First-principles data

According to LDA against the same mixture relaxed again, orthorhombic CsNb2O4 (Pmm2, orthorhombic) (compare: mixture) has an energy in LDA above the mixture of its competing phases of -42 meV per atom.

According to LDA against the same mixture relaxed again, cubic Ca3ZnO4 (I-43m, cubic) (compare: mixture) has an energy in LDA above the mixture of its competing phases of 68 meV per atom.

According to LDA against the same mixture relaxed again, TiW4C5 (P63/mmc) (compare: mixture) has an energy in LDA above the mixture of its competing phases of -5 meV per atom.

According to LDA against the same mixture relaxed again, FeCoAs (F-43m) (compare: mixture) has an energy in LDA above the mixture of its competing phases of 39 meV per atom.